MgZnC (P4_2/mmc, #131)
functional: DFT-HSE06
onset of strong absorption (10 per μm): 2.524 eV
reflectance at 589 nm: 27.88 %
refractive index at 589 nm: 3.218
extinction coefficient at 589 nm: 0.238
refractive index at 193 nm: 2.292
extinction coefficient at 193 nm: 2.315

Cd3In (Pm-3m)
functional: DFT-PBEsol
lowest optical phonon at the zone centre (negative if imaginary): 61.46 cm⁻¹

NiCu2 (Cmmm, #65)
functional: DFT-PBEsol
formation energy: 0.02 eV per atom

BaSrMnZn2As2O2 (I4mm)
functional: MS-PBEl
calculated band gap: 0.00 eV